ordered Sn₀.₄Ge₀.₂Si₀.₄ (C2/m), Ga incorporated on the Ge sublattice, 1 in every 6 substituted by PET-OMAD-S (machine-learned potential) => energy of substitution 0.17 eV
ordered HfS₀.₅Se₁.₅, Te incorporated on the Se sublattice (site 1 of 3) in a sheet, 1 in every 18 substituted by LDA (remark: doubtful: it includes the strain energy of another functional's geometry) => energy of substitution 0.85 eV
ferroelectric LiTaO₃ (R3c), Ca incorporated on the Li sublattice, 1 in every 8 substituted by PET-OMat-S (machine-learned potential) => energy of substitution -1.15 eV
Al₅NAs₃Sb (Cm), Te incorporated on the As sublattice (site 1 of 3), 1 in every 18 substituted by r²SCAN => energy of substitution 0.73 eV
HfZrMoN3 (P63mc), W substituting for Mo, 1 in 8 by PET-OMat-S (machine-learned potential) => energy of substitution 0.16 eV
WB (C2/c), Cd substituting for W, 1 in 14 by r²SCAN => energy of substitution 3.64 eV
tetragonal scheelite BiVO₄ (I4₁/a), As incorporated on the vanadium sublattice, 1 in every 4 substituted by vdW-DF (remark: doubtful: it includes the strain energy of another functional's geometry) => energy of substitution 5.81 eV
Sc₄Zn (I4/mmm), Ga incorporated on the Zn sublattice, 1 in every 5 substituted by MACE-MPA-0 (machine-learned potential) => energy of substitution -0.59 eV
RhPdGa (I4mm), Co incorporated on the Pd sublattice, 1 in every 9 substituted by SevenNet-l3i5 (machine-learned potential) (remark: doubtful: it relaxed to a cell whose proportions differ from the given one's by over 8%) => energy of substitution 0.56 eV
trirutile MgBi₂O₆, Mo incorporated on the Mg sublattice, 1 in every 4 substituted by PET-OMAD-S (machine-learned potential) => energy of substitution -0.99 eV
Nb₂Pd (P4/nmm), Ag incorporated on the Pd sublattice, 1 in every 8 substituted by PET-OMAD-S (machine-learned potential) => energy of substitution 0.98 eV
RbK₂Bi (P6̄m2), Na incorporated on the K sublattice (next to 3 Bi and 6 K), 1 in every 12 substituted by HSE06 (remark: doubtful: it includes the strain energy of another functional's geometry) => energy of substitution -0.01 eV
Co₂AlSi₂ (P3̄m1), Au incorporated on the Co sublattice, 1 in every 12 substituted by r²SCAN => energy of substitution 1.80 eV
Y2ScAlO6 (P21/c), La substituting for Y, 1 in 8 by PET-OMat-S (machine-learned potential) => energy of substitution 0.38 eV
In₅Ga₂P₇ (P1), Sn incorporated on the In sublattice (site 3 of 5), 1 in every 10 substituted by mBEEF (remark: doubtful: it includes the strain energy of another functional's geometry) => energy of substitution 1.49 eV
Sc₂Rh₄Cu₂B (I4/mmm), Ga incorporated on the B sublattice, 1 in every 4 substituted by SevenNet-l3i5 (machine-learned potential) => energy of substitution 1.21 eV